We ran a collision-limit estimate on PBE0-D3(BJ) on the gas-phase reaction TaF4(OiPr) → TaF4 + OiPr (remark: not checked against measurements) and found that its maximum possible log10 k∞ at 200 °C, k∞ in s⁻¹ is -29.5, its maximum possible log10 k∞ at 300 °C, k∞ in s⁻¹ is -21.0 and its maximum possible log10 k∞ at 400 °C, k∞ in s⁻¹ is -15.1. When the gas-phase reaction Ru(hfac)2(CO)2 → Ru(hfac)(CO)2 + hfac (hfac: hexafluoroacetylacetonato) is calculated with a collision-limit estimate on r²SCAN-D4//PBE0-D3(BJ) (remark: not checked against measurements), the maximum possible log10 k∞ at 200 °C, k∞ in s⁻¹ is -15.7, the maximum possible log10 k∞ at 300 °C, k∞ in s⁻¹ is -9.0 and the maximum possible log10 k∞ at 400 °C, k∞ in s⁻¹ is -4.4. When the gas-phase reaction Mg(acac)2(NMe3) → Mg(acac)2 + NMe3 (acac: acetylacetonato) is calculated with a collision-limit estimate on ωB97M(2)//PBE0-D3(BJ) (remark: not checked against measurements), the maximum possible log10 k∞ at 200 °C, k∞ in s⁻¹ is 10.6, the maximum possible log10 k∞ at 300 °C, k∞ in s⁻¹ is 11.9 and the maximum possible log10 k∞ at 400 °C, k∞ in s⁻¹ is 12.8. We ran a collision-limit estimate on CCSD(T)//PBE0-D3(BJ) on the gas-phase reaction BCpMe2 → BCpMe + Me (remark: not checked against measurements) and found that its maximum possible log10 k∞ at 200 °C, k∞ in s⁻¹ is -26.3, its maximum possible log10 k∞ at 300 °C, k∞ in s⁻¹ is -18.5 and its maximum possible log10 k∞ at 400 °C, k∞ in s⁻¹ is -13.0. When the gas-phase reaction Si(OEt)4 → Si(OEt)3 + OEt is calculated with a collision-limit estimate on ωB97M(2)//PBE0-D3(BJ) (remark: not checked against measurements), the maximum possible log10 k∞ at 200 °C, k∞ in s⁻¹ is -35.6, the maximum possible log10 k∞ at 300 °C, k∞ in s⁻¹ is -25.6 and the maximum possible log10 k∞ at 400 °C, k∞ in s⁻¹ is -18.5. When the gas-phase reaction La(OMe)3 → La(OMe)2 + OMe is calculated with a collision-limit estimate on PBE0-D3(BJ) (remark: not checked against measurements), the maximum possible log10 k∞ at 200 °C, k∞ in s⁻¹ is -29.2, the maximum possible log10 k∞ at 300 °C, k∞ in s⁻¹ is -20.9 and the maximum possible log10 k∞ at 400 °C, k∞ in s⁻¹ is -15.1. When the gas-phase reaction InMe2Br → InMe2 + Br is calculated with a collision-limit estimate on PBE0-D3(BJ) (remark: not checked against measurements), the maximum possible log10 k∞ at 200 °C, k∞ in s⁻¹ is -23.6, the maximum possible log10 k∞ at 300 °C, k∞ in s⁻¹ is -16.6 and the maximum possible log10 k∞ at 400 °C, k∞ in s⁻¹ is -11.6. We ran a collision-limit estimate on CCSD(T)//PBE0-D3(BJ) on the gas-phase reaction WF2(OH)4 → WF2(OH)3 + OH (remark: not checked against measurements) and found that its maximum possible log10 k∞ at 200 °C, k∞ in s⁻¹ is -20.5, its maximum possible log10 k∞ at 300 °C, k∞ in s⁻¹ is -13.8 and its maximum possible log10 k∞ at 400 °C, k∞ in s⁻¹ is -9.1. When the gas-phase reaction [ZnCl(OAc)]2 → 2 ZnCl(OAc) is calculated with a collision-limit estimate on ωB97M(2)//PBE0-D3(BJ) (remark: not checked against measurements), the maximum possible log10 k∞ at 200 °C, k∞ in s⁻¹ is 6.6, the maximum possible log10 k∞ at 300 °C, k∞ in s⁻¹ is 8.8 and the maximum possible log10 k∞ at 400 °C, k∞ in s⁻¹ is 10.4. We ran a collision-limit estimate on r²SCAN-D4//PBE0-D3(BJ) on the gas-phase reaction BiMe2(OtBu) → BiMe2 + OtBu (remark: not checked against measurements) and found that its maximum possible log10 k∞ at 200 °C, k∞ in s⁻¹ is -7.7, its maximum possible log10 k∞ at 300 °C, k∞ in s⁻¹ is -3.0 and its maximum possible log10 k∞ at 400 °C, k∞ in s⁻¹ is 0.3. When the gas-phase reaction SiH3(CF3) → SiH2(CF3) + H is calculated with a collision-limit estimate on CCSD(T)//PBE0-D3(BJ) (remark: not checked against measurements), the maximum possible log10 k∞ at 200 °C, k∞ in s⁻¹ is -25.7, the maximum possible log10 k∞ at 300 °C, k∞ in s⁻¹ is -18.2 and the maximum possible log10 k∞ at 400 °C, k∞ in s⁻¹ is -12.9. When the gas-phase reaction SeCl(SH) → SeCl + SH is calculated with a collision-limit estimate on CCSD(T)//PBE0-D3(BJ) (remark: not checked against measurements), the maximum possible log10 k∞ at 200 °C, k∞ in s⁻¹ is -8.8, the maximum possible log10 k∞ at 300 °C, k∞ in s⁻¹ is -4.4 and the maximum possible log10 k∞ at 400 °C, k∞ in s⁻¹ is -1.3. When the gas-phase reaction AsMe3 → AsMe2 + Me is calculated with a collision-limit estimate on PBE0-D3(BJ) (remark: not checked against measurements), the maximum possible log10 k∞ at 200 °C, k∞ in s⁻¹ is -10.6, the maximum possible log10 k∞ at 300 °C, k∞ in s⁻¹ is -5.5 and the maximum possible log10 k∞ at 400 °C, k∞ in s⁻¹ is -1.9. When the gas-phase reaction SnEt3 → SnEt2 + Et is calculated with a collision-limit estimate on ωB97M(2)//PBE0-D3(BJ) (remark: not checked against measurements), the maximum possible log10 k∞ at 200 °C, k∞ in s⁻¹ is 2.2, the maximum possible log10 k∞ at 300 °C, k∞ in s⁻¹ is 5.2 and the maximum possible log10 k∞ at 400 °C, k∞ in s⁻¹ is 7.3. When the gas-phase reaction Mn(nacnac)2 → Mn(nacnac) + nacnac (nacnac: N,N'-dimethyl-2,4-pentanediiminato) is calculated with a collision-limit estimate on ωB97M-V//PBE0-D3(BJ) (remark: not checked against measurements), the maximum possible log10 k∞ at 200 °C, k∞ in s⁻¹ is -25.4, the maximum possible log10 k∞ at 300 °C, k∞ in s⁻¹ is -17.3 and the maximum possible log10 k∞ at 400 °C, k∞ in s⁻¹ is -11.6. We ran a collision-limit estimate on ωB97M-V//PBE0-D3(BJ) on the gas-phase reaction BiI3 → BiI2 + I (remark: not checked against measurements) and found that its maximum possible log10 k∞ at 200 °C, k∞ in s⁻¹ is -1.3, its maximum possible log10 k∞ at 300 °C, k∞ in s⁻¹ is 1.9 and its maximum possible log10 k∞ at 400 °C, k∞ in s⁻¹ is 4.2. When the gas-phase reaction HfBr4 → HfBr3 + Br is calculated with a collision-limit estimate on r²SCAN-D4//PBE0-D3(BJ) (remark: not checked against measurements), the maximum possible log10 k∞ at 200 °C, k∞ in s⁻¹ is -30.6, the maximum possible log10 k∞ at 300 °C, k∞ in s⁻¹ is -22.2 and the maximum possible log10 k∞ at 400 °C, k∞ in s⁻¹ is -16.3. When the gas-phase reaction Ga(NMe2)2(OiPr) → Ga(NMe2)(OiPr) + NMe2 is calculated with a collision-limit estimate on ωB97M-V//PBE0-D3(BJ) (remark: not checked against measurements), the maximum possible log10 k∞ at 200 °C, k∞ in s⁻¹ is -13.4, the maximum possible log10 k∞ at 300 °C, k∞ in s⁻¹ is -7.7 and the maximum possible log10 k∞ at 400 °C, k∞ in s⁻¹ is -3.6. We ran a collision-limit estimate on r²SCAN-D4//PBE0-D3(BJ) on the gas-phase reaction ReCp(C2Me2)(CO)2 → ReCp(C2Me2)(CO) + CO (C2Me2: 2-butyne) (remark: not checked against measurements) and found that its maximum possible log10 k∞ at 200 °C, k∞ in s⁻¹ is -0.4, its maximum possible log10 k∞ at 300 °C, k∞ in s⁻¹ is 2.9 and its maximum possible log10 k∞ at 400 °C, k∞ in s⁻¹ is 5.2. We ran a collision-limit estimate on ωB97M(2)//PBE0-D3(BJ) on the gas-phase reaction SnMe2(NH2)2 → SnMe2(NH2) + NH2 (remark: not checked against measurements) and found that its maximum possible log10 k∞ at 200 °C, k∞ in s⁻¹ is -17.2, its maximum possible log10 k∞ at 300 °C, k∞ in s⁻¹ is -11.0 and its maximum possible log10 k∞ at 400 °C, k∞ in s⁻¹ is -6.7. We ran a collision-limit estimate on ωB97M-V//PBE0-D3(BJ) on the gas-phase reaction [Sc(iBu)3]2 → 2 Sc(iBu)3 (remark: not checked against measurements) and found that its maximum possible log10 k∞ at 200 °C, k∞ in s⁻¹ is 0.0, its maximum possible log10 k∞ at 300 °C, k∞ in s⁻¹ is 3.8 and its maximum possible log10 k∞ at 400 °C, k∞ in s⁻¹ is 6.4. When the gas-phase reaction WF5(NCO) → WF5 + NCO is calculated with a collision-limit estimate on r²SCAN-D4//PBE0-D3(BJ) (remark: not checked against measurements), the maximum possible log10 k∞ at 200 °C, k∞ in s⁻¹ is -23.0, the maximum possible log10 k∞ at 300 °C, k∞ in s⁻¹ is -15.5 and the maximum possible log10 k∞ at 400 °C, k∞ in s⁻¹ is -10.3. When the gas-phase reaction Ta(NtBu)Et3 → Ta(NtBu)Et2 + Et is calculated with a collision-limit estimate on PBE0-D3(BJ) (remark: not checked against measurements), the maximum possible log10 k∞ at 200 °C, k∞ in s⁻¹ is -13.8, the maximum possible log10 k∞ at 300 °C, k∞ in s⁻¹ is -8.0 and the maximum possible log10 k∞ at 400 °C, k∞ in s⁻¹ is -3.9. When the gas-phase reaction Si(SiH3)Cl3 → Si(SiH3)Cl2 + Cl is calculated with a collision-limit estimate on CCSD(T)//PBE0-D3(BJ) (remark: not checked against measurements), the maximum possible log10 k∞ at 200 °C, k∞ in s⁻¹ is -31.3, the maximum possible log10 k∞ at 300 °C, k∞ in s⁻¹ is -22.8 and the maximum possible log10 k∞ at 400 °C, k∞ in s⁻¹ is -16.8.